Calculated properties

[HSE06 hybrid DFT] Sn4Ge4SeSTe6 in Cm (remark: doubtful: it includes the strain energy of another functional's geometry): formation energy referenced to the Pm phases of Sn2Ge2STe3 and Sn2Ge2SeTe3 = 0.033 meV per atom